Computed values

With hybrid DFT (HSE06), we obtain for CrMo3Ru2 [R-3m] (+1.2% biaxial strain in the (11-20) plane) a lowest zone-centre optic mode frequency (negative when imaginary) of 60.01 cm-1.

Calculations on BeCdSe₂ (beryllium cadmium selenide) [Cm] (-2.25% (010) biaxial strain) with DFT (PBEsol) yield a lowest zone-centre optic mode frequency (negative when imaginary) of 35.78 cm-1, an ε∞ (isotropic average) of 7.003 and a n∞ (orientational average) of 2.646.

With SevenNet-l3i5 (machine-learned potential), we obtain for W₂VMoC₄ (tungsten vanadium molybdenum carbide) [R3m] a lowest zone-centre optic mode frequency (negative when imaginary) of -63.68 cm-1.

With HSE06+D3(BJ), we obtain for BiN2F5 [Immm] (+1.2% shear strain between [010] and [100]) a lowest zone-centre optic mode frequency (negative when imaginary) of 37.67 cm-1.

Calculations on InGaTe₃ (indium gallium telluride) [Cmc2₁] with PET-MAD-S 1.6+D3(BJ) (machine-learned potential) yield a lowest zone-centre optic mode frequency (negative when imaginary) of 26.89 cm-1.

With DFT (PBEsol), we obtain for scandium(III) selenide [C2/m] a lowest zone-centre optic mode frequency (negative when imaginary) of 92.81 cm-1.

Calculations on Zn₂MgAsClI₂ [Pm] with hybrid DFT (HSE06) yield a lowest zone-centre optic mode frequency (negative when imaginary) of 31.71 cm-1.

Calculations on germanium disulfide [Pnnm] with DFT (r2SCAN) yield a lowest zone-centre optic mode frequency (negative when imaginary) of -158.1 cm-1.

Calculations on Ru₃Sc₃BP₂ [P6̄2m] with DFT (PBEsol) yield a lowest zone-centre optic mode frequency (negative when imaginary) of 168.7 cm-1, a phonon-limited in-plane resistivity ρab at 300 K of 133.3 μΩ cm, a phonon-limited electrical resistivity ρc at 300 K of 15.09 μΩ cm, a λ of 0.239 and an electron MFP at 300 K of 8.271 nm.

Calculations on Ti₂VSi₃ (titanium vanadium silicide) [Amm2] (under 8 GPa pressure) with PET-OMat-S (machine-learned potential) yield a lowest zone-centre optic mode frequency (negative when imaginary) of 171.4 cm-1.

Calculations on Mg2CuAlSe4 [I-42m] (-1.5% biaxial strain in the (100) plane) with DFT (PBEsol) yield a lowest zone-centre optic mode frequency (negative when imaginary) of 59.17 cm-1.

With EAM (force field), we obtain for the Fe-Co-Al compound FeCoAl₂ [Fm3̄m] (under 10 GPa pressure) a lowest zone-centre optic mode frequency (negative when imaginary) of 218.1 cm-1.